Calculated properties

At the GAM level, L12 AuCu<sub>3</sub> (Pm-3m) shows an electronic DOS in a window of about ±0.4 eV centered on the Fermi energy of 0.303 states/eV per atom. At the N12 level, a lutetium-on-yttrium substitution (Lu<sub>Y</sub>) (next to 1 Pt, 2 S and 3 Se) in Y<sub>4</sub>PtSe<sub>2</sub>S (P2/m) (substitution level 1/16) shows an electronic DOS in a window of about ±0.4 eV centered on the Fermi energy of 0.546 states/eV per atom. According to rMS-RPBEl, Ga6Al2N7P (P3m1) has an electronic DOS in a window of about ±0.4 eV centered on the Fermi energy of 0.048 states/eV per atom. At the mBEEF level, a vanadium-on-tantalum substitution (site 3 of 3) in TiTaC<sub>2</sub> (P4mm) (substitution level 1/12) shows an electronic DOS in a window of about ±0.4 eV centered on the Fermi energy of 0.285 states/eV per atom. At the HSE06 level, a neutral silicon vacancy defect (Va<sub>Si</sub>) (next to 4 Si, 1 Ti and 3 V) in TiVSi<sub>4</sub> (C2/m) (calculated in a cell of 36 atoms) shows an electronic DOS in a window of about ±0.4 eV centered on the Fermi energy of 0.243 states/eV per atom. At the r²SCAN level, a zinc-on-silicon substitution (Zn<sub>Si</sub>) in TiMnRuSi (F-43m) (substitution level 1/8) shows an electronic DOS in a window of about ±0.4 eV centered on the Fermi energy of 0.570 states/eV per atom, a spin polarisation near the Fermi level of -43.35 %, a total spin magnetic moment of the cell of 9.629 Bohr magnetons and a largest atomic spin magnetic moment of 2.730 Bohr magnetons. At the r²SCAN level, a germanium-on-nickel substitution (Ge<sub>Ni</sub>) in ZrNi<sub>2</sub>Si<sub>2</sub> (I4/mmm) (substitution level 1/10) shows an electronic DOS in a window of about ±0.4 eV centered on the Fermi energy of 0.428 states/eV per atom. At the r2SCAN-L level, a tantalum-on-hafnium substitution (Ta<sub>Hf</sub>) (15-fold site) in Hf<sub>2</sub>Ni<sub>12</sub>P<sub>7</sub> (P-6) (substitution level 1/4) shows an electronic DOS in a window of about ±0.4 eV centered on the Fermi energy of 0.468 states/eV per atom. At the rVV10 level, CaBe2Ge2-type CeNi<sub>2</sub>As<sub>2</sub> shows an electronic DOS in a window of about ±0.4 eV centered on the Fermi energy of 2.395 states/eV per atom. According to TPSS, Al substituting for Ge (site 2 of 6) in Sn3Ge6Si (Cm) (1 in 18) has an electronic DOS in a window of about ±0.4 eV centered on the Fermi energy of 0.152 states/eV per atom. At the PBEsol level, a neutral tungsten-on-molybdenum antisite defect (W<sub>Mo</sub>) in TaNb<sub>2</sub>W<sub>4</sub>Mo (Pmmm) (calculated in a cell of 32 atoms) shows an electronic DOS in a window of about ±0.4 eV centered on the Fermi energy of 0.518 states/eV per atom. At the r2SCAN+SOC level, a hafnium-on-yttrium substitution (Hf<sub>Y</sub>) (next to 6 S) in Y<sub>3</sub>SeS<sub>2</sub> (P-3m1) (substitution level 1/12) shows an electronic DOS in a window of about ±0.4 eV centered on the Fermi energy of 0.478 states/eV per atom.